Simulation summary

Compound  Symmetry  System  Functional  Remark  Density of electronic states g(E) within roughly 0.4 eV on either side of the Fermi level [states/eV per atom]
HfNb3O8  R-3m  substitutional nitrogen impurity at the oxygen site (site 1 of 4), 12.5% N  PBEsol  doubtful: the average over energy may be far from the value at the Fermi level itself, and can even change the other way  0.730
A15 V3Al  -  substitutional niobium impurity at the aluminum site, 25% Nb  SOGGA  -  1.286
Hf3RhCo2Al3  P31m  -  HISS  -  0.344
Y5Ir2Sb  I4/mcm  La substituting for Y (3-fold site), 10% La  PBEsol  -  0.869